Task: estimate the LAK on r²SCAN geometries result for In2O3:Ti (Ia-3, [Ti] = 9.5×10²⁰ cm⁻³, 3.12% of In sites) (r2SCAN cell dimensions of the dopant-free crystal, periodic neutral dopants on 6-coordinate sites with O ligands, local point group 2, spin-orbit effects excluded) (remark: not checked against measurements; another form is close in energy, and other methods may prefer it).
Answer: dopant-induced VB edge shift (host-core reference) -0.026 eV, Bloch spectral weight of the VB edge 91 %, VBM weight on Ti 0.1 %, doping-induced conduction band edge shift (aligned at the host cores) 0.047 eV, spectral weight retained by the conduction band edge 98 % and projection of the CBM state onto Ti 0.5 %